Computed values

## In2PSb [P-3m1], neutral phosphorus vacancy (VP) (site 1 of 2), 36-atom host supercell
DFT-r2SCAN results
avg. 1NN radial relaxation around the defect (+ outward, − inward): 0.187 angstrom
displacement d_max of the most displaced host atom: 0.222 angstrom

## ZrSSe [P63mc], neutral selenium vacancy (VSe), 24-atom host supercell
r2SCAN+D3(BJ) results
avg. 1NN radial relaxation around the defect (+ outward, − inward): 0.065 angstrom
displacement d_max of the most displaced host atom: 0.067 angstrom

## Cd5Mg3Te8 [Pm], neutral magnesium vacancy (VMg) (site 3 of 3), 32-atom host supercell
DFT-r2SCAN results
avg. 1NN radial relaxation around the defect (+ outward, − inward): 0.118 angstrom
displacement d_max of the most displaced host atom: 0.360 angstrom

## RhCaAsF [P4/nmm], neutral arsenic vacancy (VAs), 32-atom host supercell
DFT-r2SCAN results
avg. 1NN radial relaxation around the defect (+ outward, − inward): 0.016 angstrom
displacement d_max of the most displaced host atom: 0.062 angstrom

## HfZr3Sb2As2 [P3m1], neutral Zr vacancy (site 2 of 3), 32-atom cell
DFT-r2SCAN results
avg. 1NN radial relaxation around the defect (+ outward, − inward): -0.074 angstrom
displacement d_max of the most displaced host atom: 0.091 angstrom

## Ga3Pt4MnCa2 [P-4m2], neutral calcium-on-platinum antisite defect (CaPt) (site 2 of 3), 30-atom host supercell
DFT-r2SCAN results
avg. 1NN radial relaxation around the defect (+ outward, − inward): 0.239 angstrom
displacement d_max of the most displaced host atom: 0.241 angstrom

## InRu3Sc2 [Cmmm], neutral scandium vacancy (VSc), 24-atom host supercell
DFT-r2SCAN results
avg. 1NN radial relaxation around the defect (+ outward, − inward): -0.219 angstrom
displacement d_max of the most displaced host atom: 1.494 angstrom

## Sc4In2AlN7 [Imm2], neutral Al-on-In antisite (site 1 of 2), 28-atom cell
DFT-r2SCAN results
avg. 1NN radial relaxation around the defect (+ outward, − inward): -0.126 angstrom
displacement d_max of the most displaced host atom: 0.130 angstrom

## Ga7Fe5Zr [C2], neutral gallium vacancy (VGa) (next to 6 Fe, 7 Ga and 1 Zr), 26-atom host supercell
DFT-r2SCAN results
avg. 1NN radial relaxation around the defect (+ outward, − inward): -0.040 angstrom
displacement d_max of the most displaced host atom: 0.573 angstrom

## Mg2RhAl3 [P63/mmc], neutral Mg-on-Rh antisite, 36-atom cell
DFT-r2SCAN results
avg. 1NN radial relaxation around the defect (+ outward, − inward): 0.129 angstrom
displacement d_max of the most displaced host atom: 0.137 angstrom

## Ba2SrMgO [P4/mmm], neutral Mg vacancy, 30-atom cell
DFT-r2SCAN results
avg. 1NN radial relaxation around the defect (+ outward, − inward): 0.010 angstrom
displacement d_max of the most displaced host atom: 0.029 angstrom

## SnPd14Zr [P4/mmm], neutral palladium vacancy (VPd) (site 1 of 5), 32-atom host supercell
DFT-r2SCAN results
avg. 1NN radial relaxation around the defect (+ outward, − inward): -0.029 angstrom
displacement d_max of the most displaced host atom: 0.038 angstrom